V$_{4}$Os (space group #87) by a learned potential, in random cells that it relaxed and DFT didn't → MLIP ordering energy (MLIP-relaxed cells, no DFT relaxation) 55 meV per atom
Cd$_{4}$Te$_{3}$Se (space group #121), pair: Se Te by a learned potential, in random cells that it relaxed and DFT didn't → MLIP ordering energy (MLIP-relaxed cells, no DFT relaxation) 2 meV per atom
Co3Ni4Ga5 (space group P-3m1), pair: Co Ni by a learned potential, in random cells that it relaxed and DFT didn't → MLIP ordering energy (MLIP-relaxed cells, no DFT relaxation) 1 meV per atom
Sc$_{6}$Nb$_{3}$C$_{8}$ (space group #162), pair: Nb Sc by a learned potential, in random cells that it relaxed and DFT didn't → MLIP ordering energy (MLIP-relaxed cells, no DFT relaxation) 9 meV per atom
CsCl-type FeRh by a learned potential, in random cells that it relaxed and DFT didn't → MLIP ordering energy (MLIP-relaxed cells, no DFT relaxation) 129 meV per atom